Computed values

1. orthorhombic gersdorffite (NiAsS), (010) slab, 5.6 Å film: MACE-MPA-0 (machine-learned potential) surface energy γ 0.6 J m-2
2. MgMn2Pd5 (C2/m, no. 12), cadmium on the palladium site (next to 2 Mg, 4 Mn and 6 Pd), 1 in 20: r2SCAN cell length a 5.723 Å, lattice parameter b 5.723 Å, c lattice constant 7.953 Å, average distance from the dopant site to its 12 nearest neighbors 2.829 Å, atomic volume change ΔΩ/Ω_0 1.048 %